According to DFT-r2SCAN, Nb6PdGa (Pm-3) has an a of 5.167 Å, a density ρ of 8.831 g/cm^3 and an avg. NN distance rNN of 2.634 Å. At the DFT-PBEsol level, Zr2GaC (P63/mmc) shows a heat of formation of -0.80 eV per atom. At the HSE03 level, Ge3Te4 (R-3m) (on the lattice of Sn3Te4) shows a calculated band gap of 0.00 eV. According to DFT-r2SCAN, SrAl4O7 (C2/c) (-2% uniaxial strain along [010]) (remark: without LO-TO splitting) has a highest phonon wavenumber at q = 0 (without LO–TO splitting) of 977 cm-1. At the DFT (LDA) level, In3GaN2Sb2 (C2/m) (remark: doubtful: it includes the strain energy of another functional's geometry) shows a heat of formation of 0.31 eV per atom. According to DFT-PBEsol, Zr5C (R-3m) has a density of states within about 0.2 eV of the Fermi energy of 1.028 states/eV per atom, a G_Hill of 44.08 GPa, an isotropic Young's modulus in the Voigt–Reuss–Hill (VRH) scheme of 116.4 GPa, an elastic modulus C11 of 211.1 GPa, an elastic modulus C12 of 73.70 GPa and an elastic modulus C13 of 56.28 GPa. According to DFT (LDA), tetradymite-type Sb2SeTe2 (+2.25% shear strain between [1-100] and [0001]) has an energy difference ΔE with respect to the unstrained lattice of 1.264 meV per atom and a shearing stress of 0.583 GPa. At the PET-OMat-S (machine-learned potential) level, Ba2LaS3 (P-3m1) shows a G_Hill of 28.92 GPa, an isotropic Young's modulus in the Voigt–Reuss–Hill (VRH) scheme of 73.21 GPa, an elastic modulus C11 of 88.33 GPa, an elastic modulus C12 of 27.14 GPa, an elastic modulus C13 of 39.26 GPa and an elastic modulus C33 of 80.84 GPa. At the DFT-r2SCAN level, YScIn6 (P4/mmm) shows a density ρ of 7.119 g/cm^3, an avg. NN distance rNN of 3.116 Å, an a of 4.407 Å, a unit-cell edge length c of 9.882 Å and a mean distance between the In site and its first-shell neighbors of 3.394 Å. According to DFT (LDA), VRh (Cmmm) (+1.6% uniaxial strain along [001], other dimensions held) has a calculated band gap of 0.00 eV. At the PET-MAD-S 1.6+D3(BJ) (machine-learned potential) level, K2CdThTe3S (Pm) shows a heat of formation of -1.34 eV per atom. At the DFT-r2SCAN level, L21 MnCo2Sn (+3% biaxial strain in the (001) plane, other dimensions held) (remark: without LO-TO splitting) shows a highest phonon wavenumber at q = 0 (without LO–TO splitting) of 222 cm-1. According to DFT-PBEsol, Ti6TaMoGe4 (C2/m) has an isotropic aggregate VP of 5.620 km/s, a transverse sound velocity vt of the polycrystalline aggregate of 2.921 km/s and a Debye temperature (elastic) of 391.4 K. At the PET-OMat-S (machine-learned potential) level, Hf4VMo3Ga4 (I-42m) shows a B0 of 152 GPa. At the SevenNet-0 (machine-learned potential) level, Cd6Te3S2Se (Cm) shows a heat of formation of -0.55 eV per atom. At the TM level, LaCuO3 (R-3c) (-1% biaxial strain in the (10-10) plane) shows a density of states within about 0.2 eV of the Fermi energy of 0.267 states/eV per atom. According to DFT-HSE06, GaPSSe3 (P1) (+0.5% biaxial strain in the (001) plane) has a calculated smallest direct gap of 2.945 eV. According to DFT-HSE06, β-cristobalite SiO2 (I-42d) has a wavenumber of the lowest-lying optical phonon at the Brillouin zone centre (negative if imaginary) of 119.8 cm-1. According to r²SCAN+SOC, RbKBaSnI6 (R3) has a heat of formation of -1.57 eV per atom. Experiment gives MgSiO3 (enstatite, Pbca) a band gap of 8.8 eV (300 K, normal-incidence specular reflectance). According to LDA (VWN), MgSiO3 ilmenite has a calculated smallest direct gap of 6.404 eV. According to DFT-PBEsol, TiNbCoSi2 (I-4m2) has a mean atomic volume of 14.9 Å³/atom. According to DFT-HSE06, CuGa2AsS2 (I-4m2) (-2% uniaxial strain along [100]) (remark: doubtful: two programs disagree under PBEsol) has a longest S bond length in the first coordination shell of 2.338 Å. According to DFT-HSE06, Zr4CuGaC2 (P-6m2) (on the lattice of Ti4CuGaC2) has a calculated band gap of 0.00 eV. According to DFT-PBEsol, HfNi3Zn4 (I4/mmm) has an elastic modulus C33 of 201.8 GPa, an elastic modulus C44 of 62.72 GPa, a Poisson's ratio (Voigt–Reuss–Hill average) of 0.345, an isotropic aggregate VP of 4.617 km/s, a transverse sound velocity vt of the polycrystalline aggregate of 2.244 km/s and a Debye temperature (elastic) of 317.2 K.